| formula | case | method | remark | result |
|---|---|---|---|---|
| anatase TiO2 (I41/amd) with Hf on 1.56% of the Ti sites (4.6×10²⁰ cm⁻³) | periodic array of neutral dopants, at the undoped r2SCAN lattice, no spin-orbit coupling | DFT (r2SCAN) | not checked against measurements | EV(doped) − EV(undoped) with the host cores aligned -0.005 eV; VBM spectral weight 100 %; percentage contribution of hafnium to the valence band maximum (VBM) 0.1 %; CBM energy of the doped crystal relative to the pristine CBM, after alignment at the host cores 0.012 eV; conduction-band-edge spectral weight after doping 99 %; Hf contribution to the conduction band minimum 0.2 % |
| 2H-MoTe2 (space group P63/mmc) with Si replacing 2.08% of the Te atoms (5.4×10²⁰ cm⁻³) | bulk layered host at its undoped r2SCAN+rVV10 lattice constants, regularly spaced neutral dopants, without spin-orbit effects | TASK on r2SCAN+rVV10 geometries | not checked against measurements | EV(doped) − EV(undoped) with the host cores aligned -0.019 eV; VBM spectral weight 95 %; percentage contribution of silicon to the valence band maximum (VBM) 0.1 %; CBM energy of the doped crystal relative to the pristine CBM, after alignment at the host cores -0.006 eV; conduction-band-edge spectral weight after doping 90 %; Si contribution to the conduction band minimum 0.2 % |
| F-43m GaSb containing 2.7×10²⁰ cm⁻³ of Cd_Ga defects (1.56% of Ga sites) | non-SOC calculation, ordered array of charge-neutral dopants, undoped r2SCAN+rVV10 cell parameters | TASK on r2SCAN geometries | not checked against measurements | EV(doped) − EV(undoped) with the host cores aligned 0.061 eV; VBM spectral weight 95 %; percentage contribution of cadmium to the valence band maximum (VBM) 1.3 %; CBM energy of the doped crystal relative to the pristine CBM, after alignment at the host cores 0.022 eV; conduction-band-edge spectral weight after doping 97 %; Cd contribution to the conduction band minimum 0.1 % |
| InSb (F-43m) with Si on 3.12% of the Sb sites (4.5×10²⁰ cm⁻³) | periodic array of neutral dopants, at the undoped r2SCAN+rVV10 lattice, no spin-orbit coupling | LAK on r2SCAN geometries | not checked against measurements | EV(doped) − EV(undoped) with the host cores aligned 0.044 eV; VBM spectral weight 99 %; percentage contribution of silicon to the valence band maximum (VBM) 1.5 %; CBM energy of the doped crystal relative to the pristine CBM, after alignment at the host cores 0.044 eV; conduction-band-edge spectral weight after doping 100 %; Si contribution to the conduction band minimum 1.2 % |
| F-43m ZnSe containing 3.4×10²⁰ cm⁻³ of Na_Zn defects (1.56% of Zn sites) | periodic dopants in the neutral charge state, lattice vectors of the r2SCAN-relaxed undoped host, spin-orbit effects omitted | TASK on r2SCAN geometries | not checked against measurements | EV(doped) − EV(undoped) with the host cores aligned 0.051 eV; VBM spectral weight 91 %; percentage contribution of sodium to the valence band maximum (VBM) 0.1 %; CBM energy of the doped crystal relative to the pristine CBM, after alignment at the host cores 0.046 eV; conduction-band-edge spectral weight after doping 97 %; Na contribution to the conduction band minimum 0.0 % |
| cubic BN (F-43m) doped with C on 1.56% of the B sites (1.3×10²¹ cm⁻³) | periodic doping, neutral charge state, lattice vectors held at pristine r2SCAN values, 3m symmetry at the dopant, SOC off | LAK on r2SCAN geometries | not checked against measurements | EV(doped) − EV(undoped) with the host cores aligned 0.058 eV; VBM spectral weight 84 %; percentage contribution of carbon to the valence band maximum (VBM) 0.7 %; Ev(minority spin) − Ev(majority spin) 0.035 eV; CBM energy of the doped crystal relative to the pristine CBM, after alignment at the host cores -0.010 eV; conduction-band-edge spectral weight after doping 91 % |
| MgZnO2 (Pmc21) with Nb on 3.12% of the Zn sites (6.6×10²⁰ cm⁻³) | ordered alloy, periodic array of neutral dopants, at the undoped r2SCAN lattice, no spin-orbit coupling | TASK on r2SCAN geometries | not checked against measurements | EV(doped) − EV(undoped) with the host cores aligned -0.012 eV; VBM spectral weight 92 %; percentage contribution of niobium to the valence band maximum (VBM) 0.0 %; Ev(minority spin) − Ev(majority spin) 0.000 eV; CBM energy of the doped crystal relative to the pristine CBM, after alignment at the host cores -0.055 eV; conduction-band-edge spectral weight after doping 97 % |
| P-4m2 phase of Si3Ge with antimony substituted for 1.56% of its germanium atoms (1.9×10²⁰ dopants per cm³) | ordered alloy, periodic dopants in charge state q = 0, undoped lattice parameters from r2SCAN, w/o SOC | TASK on r2SCAN geometries | not checked against measurements | EV(doped) − EV(undoped) with the host cores aligned -0.010 eV; VBM spectral weight 99 %; percentage contribution of antimony to the valence band maximum (VBM) 0.5 %; CBM energy of the doped crystal relative to the pristine CBM, after alignment at the host cores -0.052 eV; conduction-band-edge spectral weight after doping 99 %; Sb contribution to the conduction band minimum 2.1 % |